Simulation summary

rev-vdW-DF2 run on Ru(acac)2(CO)2 adsorbed on Ru(0001) precovered with 5.0 O per nm², 1.59 nm² cell, acac: acetylacetonate finished: shortest adsorbate-surface Ru-Ru bond length = 2.90 Å, shortest O-Ru distance (adsorbate O, surface Ru) = 2.09 Å, shortest C-Ru distance (adsorbate C, surface Ru) = 1.93 Å, shortest H-Ru distance (adsorbate H, surface Ru) = 1.92 Å, largest C-C bond length inside the adsorbate = 1.50 Å, longest Ru–O bond in the adsorbed species = 2.15 Å